Computed values

PBEsol+DMFT predicts that the AlCo₄W (10-10) surface (space group P-3m1, #164) (12.0 Å slab) has a maximum long-time d-shell magnetic moment in the paramagnetic phase of 0.753 μB, a max. instantaneous d moment of 1.602 μB and a ratio of the quasiparticle effective mass to the band mass of 1.754. BEEF-vdW predicts that Sn substituting for In in SrMg5In2 (space group Immm) (1 in 6) has an energy of substitution of -0.37 eV. GGA-PBEsol predicts that N on the O site in PuRb₂O₂Cl₄ (space group C2/m, #12) (with 25% nitrogen) has a net spin magnetic moment per cell of 3 μB and a maximum spin magnetic moment on a single atom of 1.637 μB. r2SCAN+SOC gives Sn on the Zn site (14-fold site) in Zn₃Cu₂Nb (space group P4/mmm, #123) (1-in-12 replacement) (remark: doubtful: it includes the strain energy of another functional's geometry) an energy of substitution of 0.65 eV.